According to HSE06 ΔSCF on r2SCAN+rVV10 geometries, a surface Si atom (bonded to 3 Si, and to F of the adsorbate; 2.9 Å below the adsorbate-free surface's top heavy atom; one of 2 alike) beside reacted ClF3 (split into Cl (on Si) and 3 × F (on Si)) on NH2/H-terminated Si(100)-(2×1) (one of each per dimer, all NH2 on the same side of the dimer row) (coverage 0.85 per nm²) (remark: other products may be lower) has a core-level Si 2p3/2 binding energy (from the vacuum level of the adsorbate-free surface, calibrated to one measured line) of 104.38 eV and a core-level Si 2p3/2 binding-energy shift (relative to the substrate's own line) of 1.03 eV.